At the the study of a defect in DD-RSH-CAM (with r2SCAN's lattice and size correction) level, F vacancy in BaBeSiO2F4 (P-1) shows a DD-RSH-CAM donor ionisation energy E_CBM − ED of the anion vacancy of 0.61 eV, an EA − E_VBM of the defect (DD-RSH-CAM) of 10.74 eV and a DD-RSH-CAM depth of the defect's deepest level from the nearer band edge of 0.61 eV.
According to the study of a defect in DD-RSH-CAM (with r2SCAN's lattice and size correction), O vacancy in DyAlO3 (Pnma) (remark: 4f levels left out) has a DD-RSH-CAM donor ionisation energy E_CBM − ED of the anion vacancy of 3.89 eV, an EA − E_VBM of the defect (DD-RSH-CAM) of 7.64 eV and a DD-RSH-CAM depth of the defect's deepest level from the nearer band edge of 4.44 eV.
At the the study of a defect in DD-RSH-CAM (with r2SCAN's lattice and size correction) level, a N-site vacancy in Al2ZnSiN4 (#26) shows a DD-RSH-CAM donor ionisation energy E_CBM − ED of the anion vacancy of 1.32 eV, an EA − E_VBM of the defect (DD-RSH-CAM) of 4.92 eV and a DD-RSH-CAM depth of the defect's deepest level from the nearer band edge of 1.32 eV.
At the the study of a defect in DD-RSH-CAM (with r2SCAN+rVV10's lattice and size correction) level, a Cl-site vacancy in Al2Be7P2S4Cl6 (#21) shows a DD-RSH-CAM donor ionisation energy E_CBM − ED of the anion vacancy of 0.86 eV, an EA − E_VBM of the defect (DD-RSH-CAM) of 4.02 eV and a DD-RSH-CAM depth of the defect's deepest level from the nearer band edge of 0.86 eV.
According to the study of a defect in DD-RSH-CAM (with r2SCAN's lattice and size correction), a S-site vacancy in SrLi2S2 (#62) has a DD-RSH-CAM donor ionisation energy E_CBM − ED of the anion vacancy of 1.42 eV and a DD-RSH-CAM depth of the defect's deepest level from the nearer band edge of 2.25 eV.
According to the study of a defect in DD-RSH-CAM (with r2SCAN's lattice and size correction), S vacancy in ZnBeS2 (Pna21) has a DD-RSH-CAM donor ionisation energy E_CBM − ED of the anion vacancy of 3.09 eV, an EA − E_VBM of the defect (DD-RSH-CAM) of 4.29 eV and a DD-RSH-CAM depth of the defect's deepest level from the nearer band edge of 2.20 eV.
At the the study of a defect in DD-RSH-CAM (with r2SCAN+rVV10's lattice and size correction) level, Cl vacancy in Ba5Si4O8Cl10 (P-3m1) shows a DD-RSH-CAM donor ionisation energy E_CBM − ED of the anion vacancy of 0.52 eV and a DD-RSH-CAM depth of the defect's deepest level from the nearer band edge of 0.52 eV.
At the the study of a defect in DD-RSH-CAM (with r2SCAN+rVV10's lattice and size correction) level, an O-site vacancy in orthorhombic calcium hafnate (#62) shows a DD-RSH-CAM donor ionisation energy E_CBM − ED of the anion vacancy of 2.24 eV and a DD-RSH-CAM depth of the defect's deepest level from the nearer band edge of 3.16 eV.
According to the study of a defect in DD-RSH-CAM (with r2SCAN's lattice and size correction), an O-site vacancy in AcOF (actinium oxyfluoride) (#166) has a DD-RSH-CAM donor ionisation energy E_CBM − ED of the anion vacancy of 1.61 eV, an EA − E_VBM of the defect (DD-RSH-CAM) of 6.31 eV and a DD-RSH-CAM depth of the defect's deepest level from the nearer band edge of 2.71 eV.
At the the study of a defect in DD-RSH-CAM (with r2SCAN+rVV10's lattice and size correction) level, a Cl-site vacancy in Be3SiPS2Cl3 (#24) shows a DD-RSH-CAM donor ionisation energy E_CBM − ED of the anion vacancy of 1.29 eV, an EA − E_VBM of the defect (DD-RSH-CAM) of 4.27 eV and a DD-RSH-CAM depth of the defect's deepest level from the nearer band edge of 1.29 eV.